Relaxed structures from a DFT study of Si on Mg's site in MgZn3Se4 (P-43m)

They can include metastable forms and reference structures, such as a clean host or a free molecule. Learned potentials proposed many of the starting structures, and made any amorphous part.

A periodic cell (Mg5Se24SiZn18, charge +2), relaxed in r2SCAN with forces of up to 0.13 eV/Å left:
48
Lattice="-5.7376 -5.7376 5.7376 -5.7376 5.7376 5.7376 -5.7376 0 -11.4751" pbc="T T T"
Zn -8.611 0.112 -8.591
Se -7.237 1.519 -7.164
Zn -8.575 -2.852 -5.834
Mg -5.757 0.022 -5.686
Zn -8.596 2.899 -5.637
Se -10.113 -4.359 -4.398
Se -7.24 -1.513 -4.287
Se -9.997 1.459 -4.275
Se -12.964 -1.439 -4.24
Zn -2.885 -0.079 -2.892
Zn -8.59 -0.025 -2.868
Zn -5.725 2.847 -2.851
Zn -11.361 2.903 -2.881
Zn -11.543 -2.853 -2.846
Se -7.22 -4.277 -1.523
Se -9.992 -1.522 -1.508
Se -4.311 -1.442 -1.471
Se -12.897 1.522 -1.533
Se -7.214 1.463 -1.476
Se -15.854 -1.31 -1.35
Se -10.012 4.313 -1.442
Mg -11.425 0.016 -0.055
Zn -8.598 -2.91 -0.013
Mg -5.771 0.014 0.038
Zn -8.6 2.861 -0.01
Se -1.341 -1.307 1.335
Se -7.185 4.308 1.425
Se -9.97 -4.275 1.508
Se -7.204 -1.527 1.488
Se -12.885 -1.442 1.455
Se -9.982 1.464 1.459
Se -4.3 1.522 1.511
Zn -5.649 -2.851 2.826
Zn -8.603 -0.024 2.845
Zn -11.47 2.847 2.835
Zn -14.305 -0.078 2.876
Zn -5.831 2.904 2.864
Se -4.234 -1.437 4.227
Se -9.956 -1.51 4.266
Se -7.197 1.459 4.255
Se -7.082 -4.356 4.374
Zn -8.598 2.897 5.615
Si -5.729 -5.694 5.727
Mg -11.438 0.018 5.674
Mg -5.732 0.005 5.732
Zn -8.62 -2.854 5.811
Se -9.956 1.52 7.146
Zn -8.588 0.106 8.575

A periodic cell (Mg5Se24SiZn18), relaxed in r2SCAN:
48
Lattice="-5.7376 -5.7376 5.7376 -5.7376 5.7376 5.7376 -5.7376 0 -11.4751" pbc="T T T"
Zn -8.54 -0.072 -8.671
Se -7.255 1.464 -7.183
Si -10.591 -4.856 -6.616
Zn -8.606 -2.872 -5.741
Mg -5.751 0.014 -5.72
Zn -8.628 2.833 -5.667
Se -10.069 -4.328 -4.272
Se -7.218 -1.476 -4.259
Se -10.041 1.467 -4.221
Zn -5.749 -2.878 -2.856
Zn -2.888 -0.074 -2.853
Zn -8.621 -0.013 -2.859
Zn -11.567 2.96 -2.934
Zn -11.55 -2.892 -2.849
Zn -5.741 2.854 -2.846
Se -7.242 -4.288 -1.483
Se -10.017 -1.515 -1.482
Se -12.911 1.476 -1.474
Se -7.223 1.463 -1.457
Se -10.043 4.259 -1.453
Se -4.291 -1.487 -1.438
Zn -8.614 -2.884 0.017
Mg -11.461 -0.009 -0.013
Mg -5.743 0.011 0.02
Zn -8.63 2.865 0.002
Se -1.367 -1.343 1.355
Se -9.996 -4.284 1.507
Se -12.932 -1.482 1.469
Se -7.216 -1.478 1.479
Se -10.015 1.459 1.481
Se -4.288 1.469 1.522
Se -7.21 4.264 1.46
Zn -5.729 -2.872 2.865
Zn -14.358 -0.079 2.883
Zn -8.613 -0.01 2.884
Zn -5.812 2.84 2.886
Se -7.201 -4.327 4.323
Se -9.988 -1.504 4.288
Se -4.261 -1.44 4.262
Se -7.249 1.466 4.3
Se -4.325 4.275 4.324
Mg -11.475 -0.002 5.717
Mg -5.729 0.019 5.73
Zn -8.62 -2.894 5.806
Zn -8.548 2.946 5.822
Se -7.206 -1.462 7.206
Se -10.004 1.47 7.17
Zn -8.603 0.009 8.602

A periodic cell (Mg5Se24SiZn18, charge -2), relaxed in r2SCAN:
48
Lattice="-5.7376 -5.7376 5.7376 -5.7376 5.7376 5.7376 -5.7376 0 -11.4751" pbc="T T T"
Se -9.921 -1.283 -7.278
Se -7.206 1.532 -7.223
Zn -9.175 -3.462 -6.249
Mg -11.423 0.045 -5.786
Mg -5.844 -0.018 -5.726
Zn -8.636 2.893 -5.734
Se -7.256 -1.499 -4.293
Se -10 1.495 -4.251
Se -12.868 4.291 -4.312
Se -9.802 -4.194 -3.999
Zn -14.198 -0.12 -2.986
Zn -5.811 -2.777 -2.852
Zn -8.54 -0.016 -2.908
Zn -3.002 -0.03 -2.927
Zn -11.52 2.907 -2.894
Zn -11.409 -2.845 -2.816
Se -15.686 -1.43 -1.523
Se -12.882 1.384 -1.532
Se -7.211 1.503 -1.467
Se -7.194 -4.214 -1.363
Se -4.3 -1.453 -1.427
Se -10.003 -1.382 -1.428
Se -10.038 4.255 -1.413
Mg -5.789 0.021 0.034
Zn -8.626 2.855 0.019
Zn -8.603 -2.755 0.072
Mg -11.473 0.038 0.066
Se -10.098 -4.249 1.391
Se -4.268 1.522 1.439
Se -12.961 -1.448 1.502
Se -7.18 -1.438 1.496
Se -10.035 1.522 1.524
Se -7.23 4.269 1.486
Zn -8.575 -0.002 2.814
Zn -2.765 0.034 2.751
Zn -11.469 -2.864 2.867
Zn -5.724 2.879 2.896
Zn -14.289 -0.038 3.028
Zn -5.179 -3.456 3.453
Se -7.507 -4.056 3.938
Se -10.068 -1.388 4.254
Se -7.217 1.503 4.273
Si -5.479 -5.154 5.402
Zn -8.661 -2.848 5.67
Mg -11.498 0.033 5.792
Zn -8.56 2.935 5.789
Se -7.088 -1.562 7.087
Se -9.889 1.392 7.164

A periodic cell (Mg5Se24SiZn18, charge -4), relaxed in r2SCAN with forces of up to 0.16 eV/Å left:
48
Lattice="-5.7376 -5.7376 5.7376 -5.7376 5.7376 5.7376 -5.7376 0 -11.4751" pbc="T T T"
Zn -8.561 -0.047 -8.593
Se -9.954 -1.408 -7.202
Se -7.079 1.367 -7.172
Mg -5.722 -0.082 -5.631
Zn -8.143 2.558 -5.283
Se -10.02 -4.207 -4.32
Se -7.28 -1.453 -4.247
Se -12.861 -1.325 -4.202
Se -9.946 1.424 -4.194
Zn -11.449 2.984 -2.977
Zn -11.412 -2.901 -2.882
Zn -5.805 -2.76 -2.9
Zn -2.771 0.145 -2.899
Zn -8.562 -0.066 -2.78
Zn -5.516 2.831 -2.51
Se -12.969 1.784 -1.665
Se -4.25 -1.31 -1.585
Se -9.981 4.313 -1.471
Se -7.273 -4.164 -1.446
Se -10.11 -1.386 -1.379
Se -7.19 1.453 -1.328
Se -14.344 -1.167 -0.528
Mg -11.993 -0.025 -0.177
Zn -8.665 -2.757 0.01
Zn -8.707 2.873 0.028
Mg -5.665 0.006 0.07
Se -1.337 -1.252 1.307
Se -10.191 1.464 1.406
Se -7.272 4.311 1.406
Se -10.007 -4.194 1.507
Se -7.292 -1.333 1.485
Se -4.185 1.498 1.462
Se -12.627 -1.492 1.954
Zn -14.414 0.053 2.774
Zn -5.713 -2.644 2.892
Zn -8.705 0.154 2.863
Zn -5.577 2.994 2.913
Se -7.181 1.55 4.213
Se -7.272 -4.016 4.257
Se -9.92 -1.294 4.467
Zn -5.678 -5.502 5.567
Zn -8.479 3.135 5.587
Mg -5.677 0.031 5.678
Mg -11.522 0.16 5.808
Zn -8.514 -2.704 5.878
Se -10.073 1.908 6.931
Zn -8.713 0.4 8.42
Si -10.366 -0.839 9.517

A periodic cell (Mg5Se24SiZn18, charge -3, atomic moments summing to 0.5 μB), relaxed in r2SCAN with forces of up to 0.11 eV/Å left:
48
Lattice="-5.7376 -5.7376 5.7376 -5.7376 5.7376 5.7376 -5.7376 0 -11.4751" pbc="T T T"
Se -7.22 1.482 -7.251
Zn -9.145 -3.243 -6.079
Mg -5.866 -0.055 -5.765
Zn -8.664 2.859 -5.81
Si -11.389 -4.759 -5.717
Se -4.405 1.463 -4.422
Se -12.854 -1.487 -4.287
Se -7.307 -1.511 -4.307
Se -10.016 1.474 -4.267
Se -12.837 4.27 -4.324
Se -9.853 -4.21 -3.921
Zn -2.902 -0.012 -2.954
Zn -5.803 -2.767 -2.87
Zn -8.553 0.014 -2.902
Zn -11.555 2.843 -2.887
Zn -11.452 -2.755 -2.752
Se -4.249 -1.461 -1.47
Se -13 1.416 -1.484
Se -7.188 1.547 -1.537
Se -7.211 -4.2 -1.398
Se -10.003 -1.337 -1.406
Se -10.046 4.22 -1.44
Mg -5.714 0.088 -0.066
Zn -8.598 2.856 -0.001
Zn -8.614 -2.756 0.074
Mg -11.517 0.077 0.056
Se -7.209 -1.289 1.348
Se -12.984 -1.466 1.433
Se -4.164 1.496 1.375
Se -7.182 4.248 1.444
Se -10.055 1.56 1.479
Zn -2.802 -0.031 2.738
Zn -11.41 -2.777 2.825
Zn -8.661 -0.025 2.8
Zn -5.635 2.844 2.857
Zn -14.247 -0.101 3.021
Se -7.699 -3.739 3.59
Zn -5.299 -3.618 3.602
Se -10.079 -1.36 4.225
Se -4.27 -1.316 4.171
Se -7.22 1.488 4.218
Se -4.31 4.265 4.289
Mg -11.459 0.045 5.74
Mg -5.745 0.029 5.694
Zn -8.541 2.884 5.788
Zn -7.742 -3.647 6.033
Se -9.934 1.422 7.234
Zn -8.598 -0.165 8.575

A periodic cell (Mg5Se24SiZn18, charge -1, atomic moments summing to 0.6 μB), relaxed in r2SCAN:
48
Lattice="-5.7376 -5.7376 5.7376 -5.7376 5.7376 5.7376 -5.7376 0 -11.4751" pbc="T T T"
Se -9.884 -1.377 -7.197
Se -7.223 1.488 -7.243
Mg -5.766 0.022 -5.773
Zn -8.543 -2.812 -5.715
Zn -8.618 2.86 -5.732
Se -10.026 1.473 -4.28
Se -9.929 -4.216 -4.226
Se -7.166 -1.427 -4.222
Zn -11.542 2.928 -2.951
Zn -11.47 -2.868 -2.87
Zn -8.631 0.018 -2.861
Zn -3.028 -0.038 -2.881
Zn -5.763 2.881 -2.857
Se -10.028 -1.449 -1.467
Se -12.942 1.487 -1.505
Se -7.234 1.485 -1.458
Se -10.038 4.263 -1.476
Se -7.264 -4.244 -1.433
Se -4.341 -1.49 -1.432
Mg -11.495 0.031 -0.015
Zn -8.633 2.884 0.007
Zn -8.604 -2.775 0.074
Mg -5.837 -0.037 0.051
Se -10.081 -4.241 1.437
Se -12.963 -1.451 1.46
Se -7.183 -1.52 1.548
Se -10.031 1.478 1.469
Se -4.326 1.458 1.473
Se -7.252 4.288 1.49
Zn -2.785 -0.021 2.735
Zn -8.596 -0.043 2.808
Zn -14.348 -0.02 2.906
Zn -11.493 2.837 2.904
Zn -5.787 2.841 2.868
Zn -5.048 -3.482 3.483
Se -7.486 -4.228 4.19
Se -10.087 -1.409 4.27
Se -7.247 1.473 4.259
Si -5.326 -5.152 5.159
Zn -8.736 -2.865 5.733
Mg -5.736 0.01 5.68
Mg -11.528 0.047 5.773
Zn -8.528 2.972 5.759
Se -7.165 -1.525 7.127
Se -9.897 1.439 7.123
Se -7.071 4.388 7.07
Zn -8.537 -0.053 8.526
Se -9.965 -1.506 9.933

A periodic cell (Mg5Se24SiZn18, charge +1, atomic moments summing to 0.7 μB), relaxed in r2SCAN:
48
Lattice="-5.7376 -5.7376 5.7376 -5.7376 5.7376 5.7376 -5.7376 0 -11.4751" pbc="T T T"
Zn -8.612 0.048 -8.598
Se -7.217 1.494 -7.196
Zn -8.583 -2.853 -5.784
Mg -5.738 0.023 -5.722
Zn -8.598 2.881 -5.697
Se -10.035 -4.293 -4.314
Se -7.214 -1.477 -4.284
Se -10 1.47 -4.275
Zn -11.502 -2.853 -2.861
Zn -8.594 -0.006 -2.876
Zn -2.877 -0.04 -2.888
Zn -11.425 2.876 -2.868
Zn -5.727 2.861 -2.866
Se -7.211 -4.264 -1.501
Se -9.995 -1.484 -1.49
Se -4.288 -1.452 -1.472
Se -12.921 1.489 -1.493
Se -7.208 1.475 -1.479
Se -10.01 4.293 -1.461
Zn -8.596 -2.881 -0.011
Mg -11.443 0.01 -0.021
Mg -5.751 0.019 0.006
Zn -8.602 2.87 -0.01
Se -1.434 -1.422 1.43
Se -7.191 4.29 1.443
Se -9.985 -4.263 1.48
Se -12.913 -1.456 1.454
Se -7.198 -1.483 1.469
Se -9.99 1.475 1.462
Se -4.279 1.494 1.483
Zn -5.697 -2.854 2.839
Zn -11.471 2.865 2.847
Zn -14.321 -0.039 2.866
Zn -8.597 -0.005 2.853
Zn -5.777 2.881 2.859
Se -7.167 -4.292 4.296
Se -9.982 -1.478 4.262
Se -4.258 -1.452 4.252
Se -7.202 1.471 4.26
Si -5.74 -5.715 5.737
Mg -11.462 0.015 5.699
Mg -5.733 0.015 5.731
Zn -8.612 2.877 5.682
Zn -8.617 -2.852 5.768
Se -7.208 -1.451 7.21
Se -9.987 1.488 7.18
Zn -8.59 0.051 8.588
Se -10.041 -1.41 10.042

A periodic cell (Mg5Se24SiZn18, charge -1, atomic moments summing to 0.5 μB), relaxed in r2SCAN with forces of up to 0.17 eV/Å left:
48
Lattice="-5.7376 -5.7376 5.7376 -5.7376 5.7376 5.7376 -5.7376 0 -11.4751" pbc="T T T"
Si -6.383 0.429 -10.823
Zn -8.138 0.44 -9.063
Se -9.882 -1.401 -7.305
Se -7.177 1.553 -7.112
Se -10.114 4.366 -7.094
Zn -8.639 -2.874 -5.832
Mg -11.414 -0.086 -5.784
Zn -8.71 2.933 -5.76
Mg -5.756 -0.029 -5.741
Se -12.924 -1.481 -4.274
Se -7.191 -1.531 -4.28
Se -9.949 1.375 -4.278
Se -9.972 -4.231 -4.219
Se -12.932 3.928 -4.231
Zn -8.543 -0.043 -2.872
Zn -2.863 -0.01 -2.862
Zn -5.739 2.856 -2.868
Zn -11.457 -2.849 -2.828
Zn -14.383 -0.119 -2.814
Zn -11.415 2.673 -2.833
Se -7.207 -4.281 -1.46
Se -7.184 1.45 -1.455
Se -10.023 4.226 -1.472
Se -4.23 -1.509 -1.441
Se -9.966 -1.445 -1.436
Se -12.943 1.37 -1.431
Zn -8.603 -2.885 0.011
Mg -5.707 -0.02 0.012
Zn -8.603 2.857 0.006
Mg -11.479 -0.044 0.053
Se -4.334 1.567 1.423
Se -10.017 -4.293 1.467
Se -12.97 -1.494 1.503
Se -7.172 -1.51 1.451
Se -9.994 1.451 1.475
Se -7.223 4.251 1.483
Zn -8.572 -0.042 2.826
Zn -5.628 -2.839 2.897
Zn -14.348 -0.026 2.892
Zn -11.455 2.855 2.884
Zn -5.694 2.932 2.958
Se -7.228 -4.2 4.204
Se -10.028 -1.438 4.23
Se -7.17 1.388 4.224
Zn -8.612 -2.83 5.697
Zn -8.598 2.694 5.708
Mg -11.498 -0.026 5.751
Se -10.017 1.386 7.224

A periodic cell (Mg5Se24SiZn18, charge -1, atomic moments summing to 0.5 μB), relaxed in r2SCAN:
48
Lattice="-5.7376 -5.7376 5.7376 -5.7376 5.7376 5.7376 -5.7376 0 -11.4751" pbc="T T T"
Se -7.245 -1.544 -9.811
Zn -8.608 0.037 -8.545
Se -10.008 -1.451 -7.184
Se -7.183 1.49 -7.179
Zn -8.706 -2.951 -5.673
Mg -5.751 -0.013 -5.716
Zn -8.583 2.869 -5.703
Se -10.152 -4.391 -4.389
Se -7.251 -1.489 -4.28
Se -10.022 1.476 -4.254
Se -12.948 -1.446 -4.236
Zn -11.419 -2.938 -2.942
Zn -5.777 -2.872 -2.887
Zn -8.615 -0.01 -2.873
Zn -2.784 -0.042 -2.794
Zn -11.453 2.832 -2.765
Se -7.251 -4.264 -1.499
Se -15.678 -1.504 -1.497
Se -10.018 -1.484 -1.492
Se -4.317 -1.476 -1.493
Se -7.212 1.474 -1.488
Se -12.957 1.447 -1.412
Se -9.992 4.279 -1.439
Zn -8.63 -2.876 -0.008
Mg -11.48 -0.04 0.006
Mg -5.732 0.024 -0.027
Zn -8.598 2.866 -0.002
Se -7.218 -1.434 1.416
Se -4.241 1.46 1.444
Se -7.179 4.26 1.438
Se -9.998 -4.293 1.481
Se -12.956 -1.459 1.503
Se -10.018 1.468 1.455
Zn -5.683 -2.79 2.802
Zn -14.449 0.066 2.799
Zn -11.464 -2.872 2.855
Zn -8.611 -0.008 2.854
Zn -5.719 2.869 2.872
Se -7.251 -4.057 4.171
Se -7.194 1.439 4.242
Se -10.036 -1.433 4.264
Si -6.462 5.119 5.117
Mg -11.497 0.046 5.723
Mg -5.754 -0.005 5.749
Zn -8.505 2.967 5.675
Zn -8.612 -2.797 5.753
Se -9.99 1.506 7.157
Zn -8.614 0.055 8.602

A periodic cell (Mg5Se24SiZn18), relaxed in r2SCAN:
48
Lattice="-5.7376 -5.7376 5.7376 -5.7376 5.7376 5.7376 -5.7376 0 -11.4751" pbc="T T T"
Se -10.005 -1.461 -7.205
Se -7.193 1.47 -7.227
Zn -8.566 -2.833 -5.75
Mg -5.723 0.013 -5.758
Zn -8.581 2.859 -5.737
Se -7.176 -1.442 -4.27
Se -9.996 1.475 -4.274
Se -9.912 -4.181 -4.2
Zn -11.467 -2.837 -2.858
Zn -14.325 0.004 -2.882
Zn -8.597 0.002 -2.877
Zn -2.889 0.001 -2.907
Zn -11.456 2.86 -2.857
Se -7.182 -4.246 -1.459
Se -4.263 -1.459 -1.48
Se -9.998 -1.439 -1.462
Se -12.936 1.468 -1.467
Se -7.198 1.482 -1.488
Se -9.99 4.276 -1.473
Zn -8.591 -2.848 -0.012
Mg -11.467 0.015 0.011
Mg -5.73 0.018 -0.026
Zn -8.596 2.866 -0.011
Se -10.007 -4.247 1.435
Se -7.196 -1.436 1.447
Se -12.936 -1.46 1.466
Se -9.994 1.481 1.465
Se -4.257 1.467 1.451
Se -7.205 4.273 1.456
Zn -5.722 -2.835 2.834
Zn -5.742 2.856 2.841
Zn -11.463 -2.864 2.855
Zn -14.308 0.007 2.888
Zn -8.601 0.001 2.86
Zn -2.871 -0.001 2.865
Zn -11.462 2.874 2.86
Se -7.281 -4.181 4.174
Se -4.219 4.211 4.215
Se -10.02 -1.443 4.257
Se -7.202 1.472 4.258
Si -5.733 -5.698 5.729
Zn -8.625 -2.837 5.73
Mg -11.475 0.013 5.742
Mg -5.73 0.016 5.731
Zn -8.618 2.858 5.717
Se -7.193 -1.461 7.19
Se -10.002 1.467 7.206
Se -7.243 4.208 7.242

A periodic cell (Mg5Se24SiZn18, charge -2), relaxed in r2SCAN:
48
Lattice="-5.7376 -5.7376 5.7376 -5.7376 5.7376 5.7376 -5.7376 0 -11.4751" pbc="T T T"
Se -7.263 1.458 -7.268
Se -9.974 -1.532 -7.189
Mg -5.797 0.001 -5.831
Zn -8.684 2.845 -5.792
Zn -8.532 -2.825 -5.707
Se -10.04 1.42 -4.31
Se -12.819 4.297 -4.342
Se -7.169 -1.42 -4.232
Se -9.867 -4.19 -4.127
Zn -2.916 0.029 -2.94
Zn -8.601 0.055 -2.869
Zn -11.514 2.834 -2.927
Zn -11.469 -2.811 -2.812
Zn -5.71 -2.842 -2.831
Se -4.231 -1.453 -1.455
Se -10.016 -1.388 -1.467
Se -12.972 1.456 -1.493
Se -7.189 1.561 -1.549
Se -10.02 4.25 -1.502
Se -7.241 -4.193 -1.449
Mg -5.743 0.083 -0.069
Zn -8.608 -2.741 0.047
Mg -11.493 0.057 0.001
Zn -8.578 2.897 -0.02
Se -10.123 -4.245 1.309
Se -12.987 -1.462 1.387
Se -7.209 -1.312 1.352
Se -10.035 1.555 1.427
Se -4.235 1.432 1.485
Se -7.191 4.277 1.466
Zn -11.422 -2.753 2.808
Zn -2.864 -0.13 2.802
Zn -8.679 -0.035 2.779
Zn -14.259 -0.058 2.926
Zn -5.7 2.865 2.909
Zn -5.354 -3.689 3.563
Se -7.782 -3.666 3.656
Se -10.121 -1.328 4.214
Se -7.228 1.445 4.231
Se -4.371 4.315 4.37
Si -5.74 -4.864 5.657
Mg -5.785 -0.072 5.684
Mg -11.495 0.066 5.726
Zn -8.521 2.877 5.773
Zn -7.867 -3.753 6.084
Se -7.203 -1.546 7.201
Se -9.945 1.429 7.223
Zn -8.641 -0.131 8.61

A periodic cell (Mg5Se24SiZn18), relaxed in r2SCAN:
48
Lattice="-5.7376 -5.7376 5.7376 -5.7376 5.7376 5.7376 -5.7376 0 -11.4751" pbc="T T T"
Se -7.187 1.456 -7.224
Se -9.942 4.22 -7.223
Mg -5.73 -0.006 -5.751
Zn -8.591 -2.862 -5.749
Mg -11.464 0.01 -5.742
Zn -8.563 2.843 -5.727
Se -12.93 -1.459 -4.277
Se -7.194 -1.465 -4.271
Se -9.99 1.467 -4.271
Se -9.959 -4.254 -4.243
Se -12.953 4.2 -4.205
Zn -11.47 -2.867 -2.875
Zn -14.324 0.003 -2.87
Zn -8.593 0 -2.874
Zn -2.89 0.021 -2.906
Zn -11.437 2.842 -2.834
Se -7.192 -4.243 -1.469
Se -10.004 -1.458 -1.483
Se -4.25 -1.456 -1.477
Se -12.931 1.458 -1.453
Se -7.193 1.488 -1.489
Se -9.981 4.27 -1.462
Zn -8.598 -2.85 -0.016
Mg -11.453 0.002 0.01
Mg -5.714 0.034 -0.033
Zn -8.58 2.872 0.005
Se -10.019 -4.247 1.428
Se -7.199 -1.418 1.418
Se -12.931 -1.461 1.467
Se -9.988 1.481 1.465
Se -4.246 1.482 1.454
Se -7.193 4.281 1.475
Zn -5.731 -2.81 2.813
Zn -11.457 -2.856 2.856
Zn -14.315 -0.006 2.883
Zn -8.591 0.005 2.859
Zn -2.865 -0.001 2.865
Zn -11.455 2.875 2.863
Zn -5.725 2.864 2.859
Se -7.318 -4.114 4.135
Se -4.266 -1.462 4.265
Se -10.033 -1.416 4.255
Se -7.194 1.475 4.264
Si -5.791 -5.702 5.687
Zn -8.636 -2.805 5.727
Mg -11.486 0.032 5.746
Zn -8.603 2.864 5.731
Se -10 1.477 7.213

A periodic cell (Mg5Se24SiZn18, charge -3, atomic moments summing to 0.5 μB), relaxed in r2SCAN with forces of up to 0.12 eV/Å left:
48
Lattice="-5.7376 -5.7376 5.7376 -5.7376 5.7376 5.7376 -5.7376 0 -11.4751" pbc="T T T"
Se -7.223 1.456 -7.305
Se -9.962 -1.447 -7.192
Mg -5.801 -0.02 -5.86
Zn -8.652 2.831 -5.843
Zn -8.594 -2.809 -5.708
Se -12.934 -1.452 -4.261
Se -10.017 1.446 -4.301
Se -12.852 4.231 -4.313
Se -7.171 -1.418 -4.237
Se -9.855 -4.181 -4.1
Zn -11.469 -2.791 -2.862
Zn -2.908 -0.002 -2.938
Zn -8.599 0.056 -2.873
Zn -11.549 2.809 -2.906
Zn -5.731 -2.852 -2.826
Se -4.235 -1.488 -1.458
Se -10.014 -1.378 -1.466
Se -7.178 1.548 -1.543
Se -10.013 4.224 -1.502
Se -7.241 -4.208 -1.434
Se -12.993 1.455 -1.444
Mg -5.722 0.067 -0.075
Zn -8.619 -2.751 0.048
Mg -11.499 0.045 0.012
Zn -8.576 2.885 -0.016
Se -10.142 -4.268 1.285
Se -7.217 -1.307 1.338
Se -12.98 -1.478 1.395
Se -4.21 1.432 1.433
Se -10.041 1.546 1.433
Se -7.187 4.248 1.462
Zn -11.413 -2.769 2.801
Zn -2.847 -0.121 2.77
Zn -8.666 -0.034 2.789
Zn -14.277 -0.056 2.912
Zn -5.649 2.822 2.884
Se -7.817 -3.7 3.611
Zn -5.357 -3.639 3.654
Se -10.129 -1.321 4.21
Se -7.23 1.45 4.226
Se -4.327 4.239 4.319
Si -5.775 -4.758 5.683
Mg -5.768 -0.027 5.694
Mg -11.494 0.061 5.751
Zn -8.546 2.832 5.818
Zn -7.818 -3.658 6.072
Se -9.991 1.437 7.261
Zn -8.659 -0.12 8.635

A periodic cell (Mg5Se24SiZn18, charge -1, atomic moments summing to 0.5 μB), relaxed in r2SCAN:
48
Lattice="-5.7376 -5.7376 5.7376 -5.7376 5.7376 5.7376 -5.7376 0 -11.4751" pbc="T T T"
Se -7.231 1.488 -7.226
Se -10.126 4.39 -7.082
Zn -8.558 -2.847 -5.766
Mg -5.738 0.023 -5.804
Zn -8.659 2.946 -5.824
Se -7.159 -1.442 -4.292
Se -9.97 1.468 -4.308
Se -9.845 -4.214 -4.206
Se -12.944 -1.406 -4.232
Zn -2.884 -0.052 -3.01
Zn -11.487 -2.902 -2.934
Zn -8.598 -0.009 -2.897
Zn -11.441 2.822 -2.894
Zn -14.418 -0.056 -2.78
Se -9.994 -1.458 -1.493
Se -4.236 -1.461 -1.497
Se -12.926 1.462 -1.475
Se -7.178 1.472 -1.524
Se -9.985 4.256 -1.491
Zn -8.572 -2.848 -0.051
Mg -11.457 -0.001 -0.011
Mg -5.709 0.031 -0.042
Zn -8.585 2.832 -0.032
Se -10.004 -4.255 1.384
Se -12.908 -1.487 1.45
Se -7.181 -1.439 1.406
Se -7.177 4.23 1.404
Se -9.985 1.456 1.464
Se -4.301 1.474 1.489
Zn -5.685 -2.852 2.771
Zn -11.449 2.878 2.849
Zn -11.406 -2.843 2.854
Zn -14.264 -0.033 2.875
Zn -8.592 -0.038 2.872
Zn -2.882 -0.008 2.854
Zn -5.66 2.959 2.925
Se -7.245 -4.243 4
Se -7.178 1.467 4.223
Se -9.914 -1.535 4.298
Se -4.291 -1.483 4.279
Se -12.876 1.462 4.271
Mg -11.407 -0.041 5.708
Mg -5.75 0.013 5.739
Zn -8.575 2.83 5.695
Zn -8.393 -3.058 5.848
Si -6.379 -5.043 6.295
Se -9.968 1.447 7.175
Se -7.25 4.186 7.252

A periodic cell (Mg11Se48SiZn36, charge +2), relaxed in r2SCAN:
96
Lattice="5.7376 11.4751 5.7376 5.7376 5.7376 -11.4751 -5.7376 11.4751 -5.7376" pbc="T T T"
Zn 0.091 14.33 -14.332
Se 1.463 15.756 -12.92
Zn -2.832 14.386 -11.497
Zn 2.857 20.068 -11.476
Zn 2.842 8.638 -11.388
Zn 2.884 14.356 -11.443
Mg 0.001 17.227 -11.442
Se 4.271 10.045 -10.012
Se 1.465 12.951 -10.007
Se -1.466 15.757 -9.991
Se 4.271 15.778 -10
Se 1.468 18.694 -9.995
Se 4.267 21.465 -10.012
Zn 2.841 5.841 -8.591
Zn -0.022 8.648 -8.569
Zn 5.645 8.639 -8.585
Zn 2.871 11.513 -8.583
Zn -2.853 11.578 -8.633
Zn 0.035 14.382 -8.604
Zn 5.715 14.355 -8.617
Zn 2.859 17.228 -8.595
Zn 5.726 20.073 -8.596
Zn 2.878 22.951 -8.629
Se 4.287 24.456 -7.252
Se 4.267 7.215 -7.181
Se 1.484 10.019 -7.204
Se 7.203 9.972 -7.248
Se -1.443 12.953 -7.209
Se 4.284 12.96 -7.194
Se 1.467 15.774 -7.182
Se 7.178 15.771 -7.2
Se 4.246 18.708 -7.191
Se 1.474 21.503 -7.224
Se 7.233 21.456 -7.195
Mg 5.773 11.485 -5.752
Zn 8.58 14.329 -5.841
Zn -2.847 14.377 -5.83
Zn 2.872 8.645 -5.703
Mg 0.033 11.489 -5.737
Zn 2.868 14.354 -5.741
Mg -0.013 17.223 -5.702
Mg 5.695 17.233 -5.733
Zn 2.837 20.103 -5.737
Mg 5.729 22.954 -5.74
Zn -2.856 8.592 -5.646
Se -4.392 12.83 -4.393
Se 10.131 15.88 -4.407
Se 1.469 7.214 -4.273
Se -1.443 10.017 -4.276
Se 4.294 10.037 -4.27
Se 1.48 12.957 -4.269
Se 7.251 12.989 -4.29
Se -1.509 15.71 -4.273
Se 4.251 15.766 -4.263
Se 7.165 18.703 -4.264
Se 1.448 18.727 -4.224
Se 4.223 21.506 -4.236
Zn 0.088 2.901 -2.895
Zn 2.892 5.776 -2.866
Zn 0.034 8.619 -2.853
Zn 5.735 8.617 -2.87
Zn 2.881 11.491 -2.878
Zn 0 14.331 -2.88
Zn 5.738 14.366 -2.901
Zn 2.847 17.213 -2.859
Zn -0.103 20.066 -2.894
Zn -2.836 5.735 -2.835
Zn -2.84 11.392 -2.842
Se 1.464 4.307 -1.466
Se -1.464 7.239 -1.465
Se 4.283 7.223 -1.454
Se 1.476 10.04 -1.467
Se -1.503 12.94 -1.503
Se 4.284 12.971 -1.491
Se 1.463 15.727 -1.47
Se 7.239 15.769 -1.514
Se -1.469 18.652 -1.469
Se 4.224 18.718 -1.449
Se 1.331 21.617 -1.344
Si 0.004 0.016 0.005
Mg 0.004 5.789 0.004
Zn 2.859 8.618 -0.022
Mg 0.001 11.503 0.001
Mg 5.742 11.495 -0.042
Zn 2.879 14.336 -0.011
Mg -0.001 17.177 -0.001
Mg 5.736 17.216 -0.008
Se 4.276 10.034 1.441
Se 7.212 12.965 1.428
Se 1.473 7.239 1.472
Se 1.5 12.95 1.5
Se 4.28 15.718 1.496
Se 1.469 18.648 1.469
Zn 2.843 5.733 2.842
Zn 2.838 11.402 2.838
Se 4.395 12.828 4.395
